DFT results

* NiZnZr (P-62m, no. 189): r2SCAN (remark: metallic, and in good metals electrons carry most of the heat) bulk over shear modulus 3.02, longitudinal sound speed 5.18 km/s, transverse sound speed 2.48 km/s, mean sound speed 2.79 km/s, Debye temperature 334 K, minimum lattice thermal conductivity 0.91 W/(m K)
* GaMoRu2 (Fm-3m, no. 225): r2SCAN mean Bader charge (Ru) -0.61 e, mean Bader charge (Mo) 0.80 e, mean Bader charge (Ga) 0.42 e
* C15H12BrFN2O4 (P1): r2SCAN+rVV10 field gradient Vzz (Br) 74.1 ×10²¹ V/m², field gradient's asymmetry (Br) 0.11, quadrupole coupling size (Br) 553 MHz, highest NQR line (Br) 277 MHz, field gradient Vzz (F) 28.3 ×10²¹ V/m², field gradient's asymmetry (F) 0.06
* CrKO7V2 (P2/c, no. 13): r2SCAN+U bulk modulus 72 GPa
* Au5Mn3 (P4/mmm, no. 123): r2SCAN volume 16.7 Å³ per atom
* Al2Ga2Sn (I4/mmm, no. 139): r2SCAN quadrupole coupling size (Al) 0.245 MHz, highest NQR line (Al) 0.074 MHz, field gradient Vzz (Sn) -8.30 ×10²¹ V/m², field gradient's asymmetry (Sn) 0.00
* In3Pt2Sr3 (C2/m, no. 12): r2SCAN nearest neighbours (Pt–In) 2.67 Å, nearest neighbours (Sr–Pt) 2.95 Å, nearest neighbours (Sr–In) 3.38 Å
* AlVO4 (C2/m): r2SCAN mean electron effective mass 4.10 electron masses
* Li(NH3)At (P21): r2SCAN+rVV10 field gradient Vzz (Li) -0.24 ×10²¹ V/m², field gradient's asymmetry (Li) 0.00, quadrupole coupling size (Li) 0.233 MHz, highest NQR line (Li) 0.117 MHz, field gradient Vzz (N) -7.22 ×10²¹ V/m², field gradient's asymmetry (N) 0.02
* IrRuScTi (F-43m, no. 216): r2SCAN states at Fermi level with spin-orbit coupling 0.11 per eV per atom, cohesive energy with spin-orbit coupling 6.21 eV/atom
* Hf6ZnBi2 (P-62m): r2SCAN mean Bader basin volume (Hf) 19.0 Å³, mean Bader basin volume (Zn) 20.0 Å³, mean Bader basin volume (Bi) 31.4 Å³
* BiNpO6Tl2 (Fm-3m, no. 225): r2SCAN distance to the next valence band 0.69 eV
* C3Lu2Mo2 (C2/m, no. 12): r2SCAN (remark: metallic, and in good metals electrons carry most of the heat) bulk over shear modulus 1.83, longitudinal sound speed 5.54 km/s, transverse sound speed 3.11 km/s, mean sound speed 3.47 km/s, Debye temperature 428 K, minimum lattice thermal conductivity 1.1 W/(m K)
* MnRuVZn (F-43m, no. 216): r2SCAN interband ε2 (3 eV) 28, interband ε2 (5 eV) 7.7
* Co3IrZr4 (Pmmm, no. 47): r2SCAN plasma frequency 4.26 eV, rms Fermi velocity 4.49 ×10⁵ m/s, resistivity times mean free path 13.0 ×10⁻¹⁶ Ω m², lowest plasma frequency 3.67 eV, highest plasma frequency 4.79 eV, resistivity times mean free path along best axis 9.95 ×10⁻¹⁶ Ω m²
* Mg2O6ScW (P1, no. 1): r2SCAN+U nearest neighbours (W–O) 1.86 Å, nearest neighbours (Mg–O) 2.01 Å, nearest neighbours (Sc–O) 2.02 Å
* CaAuZn11 (C2/m): r2SCAN elastic constant (C11) 115 GPa, elastic constant (C12) 67.2 GPa, elastic constant (C13) 70.2 GPa, elastic constant (C22) 127 GPa, elastic constant (C23) 64.1 GPa, elastic constant (C33) 134 GPa
* Al6Ge2Ir (P-62m, no. 189): r2SCAN colour CIELAB (L*) 83, colour CIELAB (a*) 0.00, colour CIELAB (b*) -3, colour CIELAB (C*) 3
* IrLaPRhSn (P4/nmm, no. 129): r2SCAN colour CIELAB (L*) 75, colour CIELAB (a*) -1, colour CIELAB (b*) 6, colour CIELAB (C*) 6
* Cu3La2PdSb4 (P-4m2, no. 115): r2SCAN field gradient Vzz (La) -1.92 ×10²¹ V/m², field gradient's asymmetry (La) 0.90, quadrupole coupling size (La) 9.55 MHz, highest NQR line (La) 1.87 MHz, field gradient Vzz (Pd) -1.55 ×10²¹ V/m², field gradient's asymmetry (Pd) 0.00
* In3Nb12Ti (Pmmm, no. 47): r2SCAN electrons per atom (filled shells, Ti 3d) 2.7, band centre from the Fermi level (filled shells, Ti 3d) -1.24 eV, electrons per atom (filled shells, Nb 4d) 4.3, band centre from the Fermi level (filled shells, Nb 4d) -1.71 eV, electrons per atom (filled shells, In 5s) 1.0, band centre from the Fermi level (filled shells, In 5s) -6.47 eV
* Ni4Zn (I4/m, no. 87): r2SCAN (remark: metallic, and in good metals electrons carry most of the heat) bulk over shear modulus 2.30, longitudinal sound speed 5.81 km/s, transverse sound speed 3.05 km/s, mean sound speed 3.41 km/s, Debye temperature 458 K, minimum lattice thermal conductivity 1.3 W/(m K)
* PS3Sc8Se4 (R-3m, no. 166): r2SCAN (remark: metallic, and in good metals electrons carry most of the heat) bulk over shear modulus 1.73, longitudinal sound speed 6.20 km/s, transverse sound speed 3.54 km/s, mean sound speed 3.94 km/s, Debye temperature 438 K, minimum lattice thermal conductivity 1.0 W/(m K)
* AgCuY2 (P4/mmm, no. 123): r2SCAN colour CIELAB (L*) 69, colour CIELAB (a*) 3, colour CIELAB (b*) 7, colour CIELAB (C*) 8